{"formula": "monoclinic ZrO2", "sg": "P21/c", "case": "Cl on O's site next to interstitial F, charge -1, spin 1/2, on the O site with 3 Zr at a mean 2.09 Å, about C1 symmetry, nucleus: Zr with 7 O at 2.05 to 2.28 Å, 5.63 Å from the atom with the most spin", "xc": "PBEsol on HSE06 geometries", "remark": "hardly checked against measurements for such a metal; much of the isotropic part may be the PAW potential's error; the isotropic part is numerically unsure by about 3 MHz; the orbital term is left out, and may be large; the isotropic part lacks core polarization", "⁹¹Zr isotropic hyperfine coupling constant [MHz]": -6.09}
{"formula": "m-HfO₂", "case": "Zr replacing Hf adjacent to Ta replacing Hf, charge 0, spin 1/2, about C1 symmetry, nucleus: Zr with 7 O at 2.04 to 2.28 Å, part of the defect, 3.4 Å from the atom with the most spin", "xc": "r2SCAN on HSE06 geometries", "remark": "hardly checked against measurements for such a metal; the isotropic part is numerically unsure by about 3 MHz; the isotropic part lacks core polarization; in a test radical the isotropic part was over 25% off the all-electron value", "⁹¹Zr isotropic hyperfine coupling constant [MHz]": 6.57}